the initial complex formed between IrF$_6$ and HI in the gas phase before protolytic cleavage to IrF$_5$I and HF (quartet electronic state) was studied in ωB97M-V//ωB97X-D3(BJ) (remark: not checked against measurements; strong spin-orbit coupling is left out), where its H − H(separated reactants) at 298 K equals -14.8 kJ mol⁻¹.
Within ωB97M-V//ωB97X-D3(BJ), loss of CF$_3$ from gas-phase (CF$_3$)$_2$CHOH⁺ to form CF$_3$CHOH⁺ (parent molecule: hexafluoroisopropanol) (remark: not checked against measurements) is found to have a D(0 K) of 0.67 eV.
polar orthorhombic (Pca21) HfO2 with Ti on 9.38% of the cation sites (stress-free, one quasi-random Hf29Ti3O64 cell, uniform polarization reversal with oxygen crossing the cation planes, through Pbcm) was studied in r2SCAN+rVV10 (remark: not checked against measurements), where its polarization reversal barrier equals 146.6 meV per formula unit, its energy of the switched state referenced to the as-built state, dopants staying on the same sites equals 0.1 meV per formula unit and its spontaneous polarization P$_s$ (half the switched charge along c) equals 70.5 μC cm⁻².
Within HSE, interstitial W in monoclinic HfO2 [P21/c] (charge -1, spin 1/2, about C1 symmetry, nucleus: O with 3 Hf at 2.13 to 2.21 Å and 1 W at 2.14 Å, 2.14 Å from the atom with the most spin) (remark: the sign means little, as η is near 1) is found to have a ¹⁷O quadrupole coupling constant of -2.64 MHz and an EFG asymmetry parameter η of 0.98.
An In atom (with a share of the trapped electrons; neighbours O at 2.10, 2.20 and 2.29 Å; nearest metal In at 2.74 Å; 4.5 Å from the defect) at interstitial H (charge -1; as a hydroxyl; nearest metals Zn at 2.6 Å, In at 2.7 Å, In at 2.7 Å, Ga at 3.0 Å and Ga at 3.3 Å) in low-density a-InGaZnO$_4$ model with ρ = 5.24 g·cm⁻³ was studied in LAK on r2SCAN geometries (remark: such values missed their lab check, which had only other elements; a learned potential made the glass; metals trap two of the electrons, and in HSE06 such forms are almost never as stable as charge +1; includes a lasting rearrangement of the glass), where its ¹¹⁵In NQCC (C_Q) equals -432 MHz and its EFG asymmetry parameter η equals 0.23.
cluster of 5 W atoms on Cu(100) (not reacted with the substrate) was studied in GGA-PBEsol (remark: the same calculation in r2SCAN+rVV10 missed its lab check; rests on an intact structure that is metastable against reacting with the surface), where its energy of the heaped or upright form less the flat-lying form equals -0.92 eV.
the gas-phase dissociation GaMe(vinyl)⁺ → Ga(vinyl)⁺ + CH3 was studied in ωB97M-V//ωB97X-D3(BJ) (remark: not checked against measurements), where its D(0 K) equals 3.30 eV.
A C atom (in C6H18HfN3OZn; bonded to 3 H and N; one of 6 alike) of the adsorbed product of the step Zn-O-H* + Hf(NMe2)4 → Zn-O-Hf(NMe2)3* + HNMe2 (earlier: ZnMe2 binds at O-H and loses Me as CH4, then H2O replaces the grafted group's Me with OH, releasing CH4) on α-cristobalite SiO$_2$ (101) with silanol number α$_{OH}$ = 4.9 nm⁻² (single silanols) (areal coverage of 0.61 per square nanometer) was studied in HSE06 ΔSCF on r2SCAN+rVV10 geometries (remark: its lab check passed, but had no case like this; the product may have lower forms), where its E$_B$(C 1s) (adsorbate-free surface E$_{vac}$ = 0, calibrated to one experimental line) equals 291.59 eV.
Within optB88-vdW//rev-vdW-DF2, MoOCl$_2$* → MoCl$_2$* + O* on the Si-terminated Mo$_3$Si(110) surface (remark: the same calculation in rev-vdW-DF2 missed its lab check) is found to have a transition-state energy relative to the adsorbed reactant of 0.38 eV.
Within LAK on r2SCAN geometries, an O atom (bonded to 1 Ga and 3 Zn at 1.84 to 2.09 Å) in amorphous Ga-Zn-O with Ga:Zn = 1:2 (undefected host, quenched structure no. 1) (remark: such values missed their lab check; a learned potential made the glass; the sign means little, as η is near 1) is found to have a C_Q(¹⁷O) of -2.57 MHz.
A V$_\text{In}$-Sn$_\text{In}$ pair in bixbyite In$_2$O$_3$ [Ia$\bar{3}$, no. 206] (q = -2, In sites with In–O = 2.18 Å (×6) and In–O = 2.13–2.23 Å (×6), respectively) was studied in r²SCAN (remark: such values missed their lab check), where its defect-induced change in the 1s binding energy of one oxygen atom 1.5 Å from the center of the defect (initial-state model, relative to the perfect crystal) equals -1.03 eV, its defect-induced change in the 1s binding energy of one oxygen atom 1.6 Å from the center of the defect (initial-state model, relative to the perfect crystal) equals -1.13 eV, its initial-state O 1s BE shift vs. pristine bulk (one atom at 2.8 Å from the defect center, lower-valued of 2 distinct environments there) equals -1.53 eV, its O 1s BE(defective) − BE(pristine), initial state only, 2-atom mean for the higher-valued of 2 kinds of site at 2.8 Å from the defect centre equals -0.47 eV, its defect-induced change in the 1s binding energy of one oxygen atom 3.1 Å from the center of the defect (initial-state model, relative to the perfect crystal) equals -1.54 eV and its defect-induced change in the 1s binding energy of one oxygen atom 3.2 Å from the center of the defect (initial-state model, relative to the perfect crystal) equals -0.39 eV.
Within PBE0-D3(BJ)//ωB97X-D3(BJ), the gas-phase protolysis Al(CH3CH(CH3)O)(CH3)2 + N2H4 → Al(NH2NH)(CH3)2 + CH3CH(CH3)OH is found to have a molar reaction enthalpy Δ$_r$H at T = 298 K of 42.7 kJ mol⁻¹.
Within r²SCAN, a Ga atom (bonded to 5 O and 1 H; to 5 O without the defect; 1.84 Å from the defect) at an O vacancy holding one H (charge -1; as H on metal; the missing O was bonded to 2 In and 2 Ga; nearest metals Ga at 1.9 Å, Ga at 2.4 Å, In at 2.5 Å, In at 2.6 Å and In at 2.7 Å) in amorphous In-Ga-O with In:Ga = 1:2 (remark: such values missed their lab check; a learned potential made the glass; metals trap two of the electrons, and in HSE06 such forms are almost never as stable as charge +1) is found to have a ⁷¹Ga quadrupolar coupling constant C_Q of -13.8 MHz and an EFG asymmetry parameter η of 0.76.
Within rev-vdW-DF2, the reaction TaNI* + H* → TaN* + HI* on N-terminated ε-TaN(10-11) (remark: this method puts whole depositions too far uphill) is found to have a reaction energy relative to isolated adsorbed species, without coadsorbate interactions of 2.44 eV.
gaseous CrF (name: chromium monofluoride) was studied in r2SCAN-D4//ωB97X-D3(BJ) (remark: not checked against measurements), where its vertical ionization potential equals 8.44 eV, its adiabatic ionization energy equals 8.35 eV, its vertical EA equals 0.67 eV, its electron affinity E(optimized neutral) − E(optimized anion) equals 0.67 eV and its anion vertical detachment energy equals 0.72 eV.
the reaction AlH(CH$_3$)$_2$I* + ScI$_2$* → AlH(CH$_3$)I* + Sc(CH$_3$)I$_2$* on the Al/Sc-terminated Al$_3$Sc(111) surface was studied in rev-vdW-DF2 (remark: this method missed its lab check; close to its periodic image, so may depend on the cell's size; only an estimate, as no saddle converged), where its E$_{act}$ vs. separately adsorbed reactants equals 0.18 eV.
an a-HfO$_2$ film with TiN(001) top and bottom electrodes and 5.2 × 10¹⁴ extra O atoms/cm² (interface-1) was studied in GGA-PBEsol (remark: one small model of the interface; the same calculation in HSE06 failed its lab check), where its conduction band offset between the metal Fermi level and the oxide, E$_{CBM}$ − E$_F$ equals 2.09 eV.
Within scalar-relativistic ωB97M-V, an isolated pair of neutral Te and Ba atoms (lowest electronic state found, head-on collision, by centre-of-mass energy) (remark: not checked against measurements) is found to have a minimum approach distance at an energy of 1000 eV of 0.750 Å and a minimum approach distance at an energy of 3000 eV of 0.537 Å.
The reaction MoF6 → MoF5* + F* at a full inhibitor layer of bis(dimethylamino)dimethylsilane (bound by SiMe2(NMe2)2 → SiC4H12N* + C2H6N*; 1.1 per nm²), less one molecule per cell, on TiN(100) (clean surface) (1.78 nm² of surface per supercell) was studied in rev-vdW-DF2//r2SCAN+rVV10 (remark: not checked against measurements), where its reaction energy with the products still adsorbed, referenced to the separated reactants equals -6.11 eV.
the gas-phase dissociative electron attachment e⁻ + AlMe3(PMe3) → AlMe2(PMe3) + CH3⁻ was studied in r2SCAN-D4//ωB97X-D3(BJ) (remark: not checked against measurements), where its thermochemical threshold at 0 K equals 3.37 eV.
(Ca, Zr) co-doped layered hexagonal AlN with 12.5% Ca and 12.5% Zr on the cation sites, layers held flat (fully relaxed, single Al$_{36}$Ca$_6$Zr$_6$N$_{48}$ SQS) was studied in DFT-LDA (remark: the same calculation in HSE06 missed its lab check), where its calculated bandgap (counting any defect levels) equals 1.07 eV.
Within scalar-relativistic r2SCAN, an isolated Br⁰–Ba⁰ atom pair (most stable electronic state found, E = 0 for the dissociated atoms) (remark: not checked against measurements) is found to have an interaction energy ΔE$_{int}$ at 1.3 Å of 80.50 eV, an interaction energy ΔE$_{int}$ at 1.4 Å of 56.19 eV, an interaction energy ΔE$_{int}$ at 1.5 Å of 38.93 eV, an interaction energy ΔE$_{int}$ at 1.6 Å of 26.48 eV, an interaction energy ΔE$_{int}$ at 1.8 Å of 10.95 eV and an interaction energy ΔE$_{int}$ at 2 Å of 2.860 eV.
A H$_\text{i}$-N$_\text{C}$ pair in diamond (C) (charge +1, spin 1/2, about C3v symmetry, nucleus: C with 4 C at 1.51 to 1.55 Å, 4.3 Å from the atom with the most spin, mean of 3 alike) was studied in HSE, where its isotropic ¹³C hyperfine coupling constant equals 5.29 MHz, its axial component b of the carbon-13 hyperfine tensor (A∥ = a + 2b) equals 0.84 MHz, its integrated spin magnetization in the atom's Voronoi volume equals 0.005 electrons, its s contribution to the site's PAW-sphere spin magnetisation equals 0.001 electrons and its p contribution to the site's PAW-sphere spin magnetisation equals 0.002 electrons.
Within ωB97M-V/SMD//B3LYP-D4, the first TS on the Si-N cleavage pathway for OH⁻ attack on the silicon nitride model cluster Si(NHSiH$_3$)$_2$(NH$_2$)-NH$_2$ (solvent: water) (3 further explicit waters, etchant at 1 mol/L, associative path; at this point: Si-O forms) is found to have a Wiberg bond index of the Si–N bond to the leaving group of 0.73, an IAO atomic charge at the Si centre of 1.71 e, an IAO charge on the leaving N of -0.99 e and a Wiberg bond order (WBO) of the forming silicon–oxygen bond of 0.16.